DFT results

TiTaZnC (R3m), (11-20) surface, 4.6 Å film by r2SCAN meta-GGA → mean distance to the nearest neighbour 2.176 Å, distance between the film's outermost nuclei 3.146 Å, shortest distance between two atoms 2.006 Å
mercury sulfide (No. 5) by r²SCAN+D3(BJ) → bulk modulus 23 GPa; vs expt.: HgS (phase not stated): bulk modulus = 68.6 GPa
silver tetraiodomercurate (No. 121), (101) slab, film thickness 5.7 Å by r²SCAN+SOC (remark: doubtful: it includes the strain energy of another functional's geometry) → surface energy 0.1 J/m²
Co1 Fe5 Rh2 (No. 139) by DFT (PBEsol) → density 9.297 g/cm³, mean distance to the nearest neighbour 2.508 Å, lattice constant a 5.783 Å, lattice constant c 5.810 Å, mean distance from Rh to its 8 nearest neighbours 2.508 Å, mean distance from Co to its 8 nearest neighbours 2.508 Å
cubic zirconium nitride, Sb_Zr, 1 of 16 replaced by DFT (PBEsol) → substitution energy 6.8 eV
C1 Hf1 N1 Zr1 (No. 119), V_Hf (q = 0) (next to 4 C and 2 N), 32-atom cell, chemical potentials of the pure elements by GAM (remark: doubtful: it includes the strain energy of another functional's geometry) → formation energy 5.5 eV
WOBr2I2 (C2/m), S substituting for Br, 10% S by vdW-DF-cx → density of states within about 0.4 eV of the Fermi level 0.384 states/eV per atom
Ir1 Sr1 Ta1 (No. 129) by PET-MAD-S 1.6 (machine-learned potential) → lowest optical phonon at the zone centre (negative if imaginary) 75.72 cm⁻¹
Co1 Ni3 Pt4 Si8 (No. 6), Fe_Pt (site 1 of 4), 1 of 8 replaced by r²SCAN+rVV10 → density of states within about 0.4 eV of the Fermi level 0.256 states/eV per atom
Ge2 Ni1 Y1 (No. 63), (100) slab, film thickness 4.0 Å by r2SCAN meta-GGA → work function 4.0 eV
Ag3 P1 Se4 (No. 31), Sb_Ag (site 1 of 2), 1 of 12 replaced by r2SCAN meta-GGA → substitution energy 0.7 eV
Ag2SiTe3 (P21/c) by HSE06 hybrid DFT → calculated widest gap near the Fermi level 1.030 eV, calculated gap between filled and empty levels 1.030 eV
aluminum selenide (No. 8) by HLE16 → hole mass (harmonic mean over directions) 1.319 m_e
Hf1 N5 Ti4 (No. 71) by DFT (PBEsol) → bulk modulus 292 GPa
Al3 Ga5 N8 (No. 160), O_N (site 3 of 8), 4.17% O doping by r²SCAN+rVV10 → calculated widest gap near the Fermi level 2.025 eV, calculated gap between filled and empty levels 0.000 eV
Au1 Ga2 Rh1 Sr1 (No. 67), Pd_Rh, 1 of 6 replaced by HSE06 hybrid DFT → density of states within about 0.4 eV of the Fermi level 0.338 states/eV per atom
Al1 Ge1 O3 (No. 162) by DFT (PBEsol) → calculated smallest direct gap 3.264 eV
tetragonal zircon BiVO4 (I41/amd), As substituting for V, 1 in 6 by mBEEF (remark: doubtful: it includes the strain energy of another functional's geometry) → substitution energy 3.8 eV
stishovite (silica), (100) slab, film thickness 4.2 Å by HSE06@PBE → ionization energy 10.2 eV; vs expt.: SiO2 (amorphous): ionisation energy = 9.4 eV
zincblende zinc sulfide (No. 216), Pd_Zn, 1 of 16 replaced by MS0 (remark: doubtful: it includes the strain energy of another functional's geometry) → substitution energy 2.8 eV
Pd5Se8 (I-4m2), neutral Pd vacancy (6-fold site), 26-atom cell by r2SCAN meta-GGA → mean outward shift of the defect site's first shell of neighbours -0.116 Å, largest shift of a host atom 0.632 Å
Ge8S3Se3Te2 (Cm) by r²SCAN+rVV10 → lattice constant a 9.185 Å, lattice constant b 7.627 Å, lattice constant c 11.08 Å, density 5.001 g/cm³, mean distance to the nearest neighbour 2.516 Å, β of the conventional cell 90.18 °
Ti2Pd2InBi (I-42d), (110) surface, 4.4 Å film by MS1 → work function 4.0 eV
Bi1 Si1 Te3 (No. 148) by DFT-LDA → electron effective mass 0.11 electron masses
Al3 As5 In3 P1 (No. 1) by HSE06 hybrid DFT → calculated widest gap near the Fermi level 1.539 eV, calculated gap between filled and empty levels 1.539 eV
Pt2 Si3 (No. 194) by rev-vdW-DF2 → density of states within about 0.4 eV of the Fermi level 0.270 states/eV per atom
Bi1 Fr3 (No. 225), Ge_Bi, 1 of 8 replaced by r2SCAN meta-GGA → lattice constant a 9.584 Å, mean distance from the doped site to its 8 nearest neighbours 4.066 Å, change in volume per atom -0.347 %
CaIr2B2 (Fddd), (010) surface, 4.6 Å film by DFT-LDA (remark: doubtful: it includes the strain energy of another functional's geometry) → surface energy 2.1 J/m²
C1 Ga1 Hf2 (No. 166), (112̄0) slab, film thickness 8.1 Å by r2SCAN meta-GGA → calculated band gap 0.0 eV
Cu1 Sb1 Se1 (No. 31), (100) slab, film thickness 9.6 Å by PBEsol+DMFT → largest lasting moment of a d shell in the paramagnet 0.006 μB, largest instantaneous moment of a d shell 0.405 μB, mass enhancement of the quasiparticles 1.002
wolframite-type NiMoO4 (P2/c), Rh substituting for Ni, 1 in 4 by GAM (remark: not the ground state) → net spin moment of the cell 5 μB, largest spin moment on one atom 1.414 μB
PdNi2Ge2 (P1), In substituting for Pd (12-fold site), 1 in 6 by WC (remark: doubtful: it includes the strain energy of another functional's geometry) → substitution energy 1.6 eV